{"formula": "Ca6Pd3RhO12", "sg": "P-1, triclinic", "xc": "r2SCAN meta-GGA", "mass per unit volume [g/cm³]": 5.13, "energy above the convex hull of competing phases [meV atom⁻¹]": 48, "E_coh [eV per atom]": 5.01}
{"formula": "Na2ZnSnS4", "sg": "Pc, monoclinic", "case": "spin polarization neglected", "xc": "r2SCAN+rVV10", "mass per unit volume [g/cm³]": 3.06, "E_coh [eV per atom]": 3.43}
{"formula": "MnTiSiO5", "sg": "C2/c", "xc": "r2SCAN+U", "mass per unit volume [g/cm³]": 3.98, "energy above the convex hull of competing phases [meV atom⁻¹]": 36}
{"formula": "CrAlSi", "sg": "I4mm, tetragonal", "xc": "r2SCAN meta-GGA", "mass per unit volume [g/cm³]": 4.65, "energy above the convex hull of competing phases [meV atom⁻¹]": 93, "E_coh [eV per atom]": 4.06, "density of states at the Fermi level [per eV per atom]": 0.33}
{"formula": "PaMgCAs", "sg": "P4/nmm", "xc": "r2SCAN meta-GGA", "mass per unit volume [g/cm³]": 7.46, "energy above the convex hull of competing phases [meV atom⁻¹]": 81, "E_coh [eV per atom]": 5.32}
{"formula": "Ba3HgTa2O9", "sg": "P-3m1, trigonal", "xc": "r2SCAN meta-GGA", "mass per unit volume [g/cm³]": 8.33, "E_coh [eV per atom]": 6.10}
{"formula": "Ni5O8", "sg": "P-1", "xc": "r2SCAN+U", "mass per unit volume [g/cm³]": 5.84, "energy above the convex hull of competing phases [meV atom⁻¹]": 93}
{"formula": "Ga2SnV4O10F2", "sg": "Cm, monoclinic", "xc": "r2SCAN+U", "mass per unit volume [g/cm³]": 4.30, "energy above the convex hull of competing phases [meV atom⁻¹]": 67}
{"formula": "HfSnS3", "sg": "Pnma, orthorhombic", "experimental value": "density 5.578 g/cm³ (orthorhombic, calculated from X-ray cell)", "xc": "r2SCAN+rVV10", "mass per unit volume [g/cm³]": 5.52, "energy above the convex hull of competing phases [meV atom⁻¹]": -12, "E_coh [eV per atom]": 5.18}
{"formula": "Fe5Co4Al", "sg": "R-3m, rhombohedral", "xc": "r2SCAN meta-GGA", "mass per unit volume [g/cm³]": 7.91, "energy above the convex hull of competing phases [meV atom⁻¹]": 9, "E_coh [eV per atom]": 4.82, "density of states at the Fermi level [per eV per atom]": 0.41}
{"formula": "BaCaSi", "sg": "P4/nmm, tetragonal", "xc": "rev-vdW-DF2", "mass per unit volume [g/cm³]": 3.49, "energy above the convex hull of competing phases [meV atom⁻¹]": -29, "density of states at the Fermi level [per eV per atom]": 0.03}
{"formula": "CsBe2SbF8", "sg": "P-3, trigonal", "xc": "rev-vdW-DF2", "mass per unit volume [g/cm³]": 3.53, "energy above the convex hull of competing phases [meV atom⁻¹]": 63}
{"formula": "Mn16Ge3SbTe8", "sg": "Cmmm, orthorhombic", "xc": "r2SCAN meta-GGA", "mass per unit volume [g/cm³]": 5.25, "energy above the convex hull of competing phases [meV atom⁻¹]": 46, "E_coh [eV per atom]": 3.38, "density of states at the Fermi level [per eV per atom]": 0.32}
{"formula": "Cu7Ni2Te12", "sg": "Pm, monoclinic", "xc": "r2SCAN+rVV10", "mass per unit volume [g/cm³]": 6.92, "energy above the convex hull of competing phases [meV atom⁻¹]": 31, "E_coh [eV per atom]": 3.36, "density of states at the Fermi level [per eV per atom]": 0.34}
{"formula": "K4CdBi2", "sg": "R-3m, rhombohedral", "xc": "r2SCAN meta-GGA", "mass per unit volume [g/cm³]": 3.46, "energy above the convex hull of competing phases [meV atom⁻¹]": -8, "E_coh [eV per atom]": 1.78}
{"formula": "RbTlCr2V6O16", "sg": "P1, triclinic", "xc": "r2SCAN+U", "mass per unit volume [g/cm³]": 5.38, "energy above the convex hull of competing phases [meV atom⁻¹]": 18}
{"formula": "Sr6Ni5O15", "sg": "P321", "xc": "r2SCAN+U", "mass per unit volume [g/cm³]": 5.48, "energy above the convex hull of competing phases [meV atom⁻¹]": 2}
{"formula": "Er2SiO4Se", "sg": "Pbcm, orthorhombic", "experimental value": "density 7.562 g/cm³ (X-ray density)", "xc": "r2SCAN meta-GGA", "mass per unit volume [g/cm³]": 7.70, "energy above the convex hull of competing phases [meV atom⁻¹]": 3}
{"formula": "Cs3SbF6", "sg": "P2_1, monoclinic", "xc": "r2SCAN meta-GGA", "mass per unit volume [g/cm³]": 4.66, "energy above the convex hull of competing phases [meV atom⁻¹]": 41, "E_coh [eV per atom]": 3.77}
{"formula": "Y2Cu3Zn8Al6", "sg": "R-3m, rhombohedral", "xc": "r2SCAN meta-GGA", "mass per unit volume [g/cm³]": 5.95, "E_coh [eV per atom]": 3.13, "density of states at the Fermi level [per eV per atom]": 0.181}
{"formula": "GeTa5N4", "sg": "P-6m2, hexagonal", "xc": "r2SCAN meta-GGA", "mass per unit volume [g/cm³]": 14.41, "energy above the convex hull of competing phases [meV atom⁻¹]": 140, "E_coh [eV per atom]": 7.30, "density of states at the Fermi level [per eV per atom]": 0.22}
{"formula": "Ag2Ni3Mn3FePt(AsO4)2(PO4)4", "sg": "C2, monoclinic", "xc": "r2SCAN+U", "mass per unit volume [g/cm³]": 5.22, "energy above the convex hull of competing phases [meV atom⁻¹]": 36}
{"formula": "ScHS", "sg": "P42mc", "xc": "r2SCAN meta-GGA", "mass per unit volume [g/cm³]": 3.46, "energy above the convex hull of competing phases [meV atom⁻¹]": 9, "E_coh [eV per atom]": 4.66}
{"formula": "BiSbSe3", "sg": "R3m, rhombohedral", "xc": "r2SCAN+rVV10", "mass per unit volume [g/cm³]": 6.67, "energy above the convex hull of competing phases [meV atom⁻¹]": 13, "E_coh [eV per atom]": 3.02}
{"formula": "In4Se3S", "sg": "P63mc", "xc": "r2SCAN+rVV10", "mass per unit volume [g/cm³]": 5.27, "energy above the convex hull of competing phases [meV atom⁻¹]": 8, "E_coh [eV per atom]": 3.38}
{"formula": "CoVO4", "sg": "P4_3, tetragonal", "xc": "r2SCAN+U", "mass per unit volume [g/cm³]": 5.16, "energy above the convex hull of competing phases [meV atom⁻¹]": 70}
{"formula": "RuRh3AgP12", "sg": "R-3, rhombohedral", "xc": "r2SCAN+rVV10", "mass per unit volume [g/cm³]": 5.69, "E_coh [eV per atom]": 4.66, "density of states at the Fermi level [per eV per atom]": 0.131}
{"formula": "Li4H2Te3", "sg": "P-3m1, trigonal", "xc": "r2SCAN+D4", "mass per unit volume [g/cm³]": 3.30, "energy above the convex hull of competing phases [meV atom⁻¹]": 142}
{"formula": "TaB2", "sg": "P63/mmc", "experimental value": "TaB2 (P6/mmm): density 12.6 g/cm³ (298 K), cohesive energy 502.9 kcal/mol (derived from the formation enthalpy)", "xc": "r2SCAN meta-GGA", "mass per unit volume [g/cm³]": 10.77, "E_coh [eV per atom]": 7.07, "density of states at the Fermi level [per eV per atom]": 0.534}
{"formula": "Ta6C3N", "sg": "R-3, rhombohedral", "xc": "r2SCAN meta-GGA", "mass per unit volume [g/cm³]": 14.91, "energy above the convex hull of competing phases [meV atom⁻¹]": 79, "E_coh [eV per atom]": 8.25, "density of states at the Fermi level [per eV per atom]": 0.45}
{"formula": "ZnCN2", "sg": "I-42d", "xc": "r2SCAN meta-GGA", "mass per unit volume [g/cm³]": 3.35, "energy above the convex hull of competing phases [meV atom⁻¹]": -132, "E_coh [eV per atom]": 4.80}
{"formula": "Nd3Ni2TaO9", "sg": "P2_1/c, monoclinic", "xc": "r2SCAN+U", "mass per unit volume [g/cm³]": 7.88}